SrP3 in #12
functional: DFT (r2SCAN)
computed E_g: 0.58 eV

Ag8Cu8Zn7HfSn8Se32 in #1
functional: hybrid DFT (HSE06)
computed E_g: 0.17 eV